Simulation summary

the gas-phase ligand exchange Sb(N(CH3)2)3 + AlCl3 → Sb(N(CH3)2)2Cl + Al(N(CH3)2)Cl2 was studied in ωB97X-D3(BJ), where its first reactant's reacting Sb–N bond length equals 2.01 Å, its Mayer bond order of the reacting Sb-N bond in the first reactant equals 0.89, its Sb partial charge in the first reactant (Hirshfeld scheme) equals 0.45 e, its length of the aluminum–chlorine bond that reacts in the second reactant equals 2.07 Å, its Mayer bond order of the reacting Al-Cl bond in the second reactant equals 1.27 and its Hirshfeld atomic charge q(Al) in the second reactant equals 0.54 e.